DFT results

Hf2Zr3Rh (space group R-3m); GGA-PBEsol; bulk modulus B 122 GPa
Mg$_3$SSe$_2$ (space group P3m1, trigonal); GGA-PBEsol; bulk modulus B 50 GPa
LaYGaZn (space group F-43m); GGA-PBEsol; bulk modulus B 62 GPa
SnHfGe$_2$O$_8$ (space group Pmmm, orthorhombic); PET-MAD-S 1.6 (machine-learned potential); bulk modulus B 228 GPa
GaAlB2N4 (space group Amm2); MACE-MPA-0+D3(BJ) (machine-learned potential); bulk modulus B 232 GPa
Bi3SbNb4O16 (space group P1); GGA-PBEsol (remark: doubtful: the cell isn't fully relaxed); bulk modulus B 85 GPa
Cu$_5$Co$_4$ (space group I4/mmm, tetragonal); MACE-MPA-0 (machine-learned potential); bulk modulus B 153 GPa
AlInSc$_2$N$_4$ (space group P2/m, monoclinic); N12; bulk modulus B 215 GPa